DFT results

- Sn₂TiO₄ (P4₂/mbc): r2SCAN meta-GGA (remark: doubtful: it includes the strain energy of another functional's geometry) formation energy -2.24 eV per atom
- Ag2HgGeTe4 (I-42m), (100) surface, 15.8 Å film: r²SCAN+D3(BJ) (remark: doubtful: it includes the strain energy of another functional's geometry) surface energy 0.48 J/m²
- CoCu₃Al₄(110) surface (P4/mmm), 8.2 Å thick: r²SCAN+rVV10 surface energy 1.56 J/m²
- scheelite-type BaWO4 (I41/a), Zr substituting for W, 1 in 8: DFT (PBEsol) net spin moment of the cell 2 μB, largest spin moment on one atom 0.371 μB
- Hf₂Zr₅C₇ (R-3m), neutral C vacancy (site 2 of 4), relative to the pure elements, supercell of 42 atoms: HSE06 hybrid DFT (remark: doubtful: it includes the strain energy of another functional's geometry) formation energy 0.71 eV
- PtSbSe(010) surface (Pmn2₁), 15.5 Å thick: r²SCAN+SOC work function 4.40 eV
- ZrRhAl₂ (P4/mmm), Sn replacing Al, 1 out of 16: HSE06 hybrid DFT density of states within about 0.4 eV of the Fermi level 0.432 states/eV per atom
- CaPtGa₆ (P4/mmm), Pd replacing Pt, 1 out of 4: r²SCAN+SOC density of states within about 0.4 eV of the Fermi level 0.267 states/eV per atom